Formula & Symmetry & System & lab value & Method & Remark & Result \\
\hline
SrNiSi$_{2}$O$_{6}$ & C2/c & - & - & PET-OMat-S (machine-learned potential) & - & volume 11.8 Å³ per atom \\
PbZn$_{4}$Se$_{5}$ & I4/mmm & - & - & vdW-DF & - & calculated band gap 0.00 eV \\
GeSiO4 & C2 & at 6 GPa & - & PBE+D3(BJ) & - & electron effective mass 0.54 electron masses \\
HfZr2S6 & P-3m1 & - & - & PBEsol & - & formation energy -1.37 eV per atom \\
HfSnO$_{4}$ & P2$_{1}$/c & - & - & PBEsol & - & mean distance from the Sn site to its 6 nearest neighbours 2.076 Å \\
V$_{4}$CN$_{3}$ & Pm$\bar{3}$m & uniaxial strain ∥ [001]: -1.2% & - & r2SCAN & - & volume 8.6 Å³ per atom \\
CsRbSr2Cl6 & Amm2 & - & - & PBE & - & volume 34.4 Å³ per atom \\
Mg$_{2}$PCl & P$\bar{6}$m2 & - & - & r2SCAN & - & volume 22.5 Å³ per atom \\
CaMgFe4O8 & Pmn21 & - & - & PBE+U & - & largest spin moment on one atom 4.260 μB \\
WMoN$_{2}$ & P6$_{3}$/mmc & ε$_{biax}$ = +1.6% in the (0001) plane & - & PBEsol & - & strain normal to the (0001) plane -0.950 % \\
BaPO$_{3}$ & P2$_{1}$/c & under uniaxial strain of +3% in the [100] direction, other dimensions fixed & - & PBEsol & - & mean distance to the nearest neighbour 1.777 Å; shortest distance from Ba to its first shell of neighbours 2.708 Å; longest distance from Ba to its first shell of neighbours 3.008 Å \\
ZnAuAlO4 & R3m & - & - & WC & doubtful: it includes the strain energy of another functional's geometry & formation energy -1.42 eV per atom \\
PbGeO2 & Cm & - & - & RPBE & doubtful: it includes the strain energy of another functional's geometry & formation energy -0.88 eV per atom \\
SrCaTiO4 & I4mm & -1% biaxial strain in the (001) plane & - & PBE & - & strain normal to the (001) plane 0.717 % \\
RuNi$_{3}$CuAl$_{5}$ & P4mm & - & - & SevenNet-0 (machine-learned potential) & - & volume 12.7 Å³ per atom \\
In$_{3}$Ga$_{5}$N$_{8}$ & Pm & - & - & PW91 & - & hole mass (harmonic mean over directions) 0.224 m_e \\
Fe2SiO4 & Fmm2 & +6.75% shear strain between [010] and [100] & - & LDA & doubtful & density of states within about 0.4 eV of the Fermi level 0.580 states/eV per atom \\
Rb$_{2}$PdAgF$_{6}$ & I4/mmm & uniaxial strain ∥ [001]: -2% & - & PBEsol & - & mean transverse strain 0.439 % \\
TaInS$_{2}$ & P$\bar{6}$m2 & - & - & PBE & - & volume 21.6 Å³ per atom \\
CdZnCl$_{4}$ & I$\bar{4}$ & ε$_{biax}$ = -1.5% in the (100) plane & - & HSE06@PBE & - & calculated smallest direct gap 4.989 eV \\
WMoS$_{2}$Te$_{2}$ & P$\bar{6}$m2 & +1.5% shear, axes [11$\bar{2}$0] and [0001] & - & PBE+D3(BJ) & - & mean distance to the nearest neighbour 2.565 Å; shortest distance from Te to its first shell of neighbours 2.688 Å; longest distance from Te to its first shell of neighbours 2.691 Å \\
rocksalt ScN & - & - & formation enthalpy = -1.474 eV/atom (single crystal, 298 K) & revTPSS & - & formation energy -2.01 eV per atom \\
ZrSiS & P4/nmm & ε$_{biax}$ = -0.8% in the (110) plane & - & PBEsol & - & lowest optical phonon at the zone centre (negative if imaginary) 131.9 cm⁻¹ \\
BaO & P4/nmm & - & - & LDA (VWN) & - & hole mass (harmonic mean over directions) 1.586 m_e \\